r²SCAN with HSE06's shift run on amorphous silicon aluminum oxynitride (Si0.54Al0.46O0.641N0.753) (remark: a learned potential made the glass) finished: calculated optical band gap (Tauc) = 5.09 eV, RI at 633 nm = 1.843
r²SCAN with HSE06's shift run on amorphous Sb33Se67 (remark: a learned potential made the glass; this method failed a lab check: Tauc gap, between like materials) finished: calculated optical band gap (Tauc) = 1.28 eV
r²SCAN with HSE06's shift run on amorphous Si91Sr9 oxynitride with 60% N (remark: a learned potential made the glass) finished: calculated optical band gap (Tauc) = 4.87 eV, RI at 633 nm = 1.806
r²SCAN with HSE06's shift run on a-Pb0.5Bi0.4Te0.1Ox (remark: a learned potential made the glass) finished: calculated optical band gap (Tauc) = 2.84 eV, RI at 633 nm = 2.380